First-principles data

With PBEsol, we obtain for Hf3Zr3N4O6 (Cm, No. 8) (+1.5% [001]/[100] shear strain) a strain energy of 0.837 meV atom⁻¹ and a shear stress component of 1.285 GPa.
Calculations on Li2TaNbO6 (R3, No. 146) (+3% biaxial (0001) strain at constant perpendicular cell length) with PBE yield a strain energy of 18.26 meV atom⁻¹ and a mean in-plane stress (negative in compression) of 8.421 GPa.
Calculations on HfNbTi2O8 (Cm, No. 8) (under biaxial strain of -0.75% in the (001) plane) with PBEsol yield a strain energy of 1.790 meV atom⁻¹ and a mean in-plane stress (negative in compression) of -2.602 GPa.
With MEAM (force field), we obtain for alpha-titanium (under biaxial strain of +2.4% in the (0001) plane) a strain energy of 11.04 meV atom⁻¹ and a mean in-plane stress (negative in compression) of 3.985 GPa.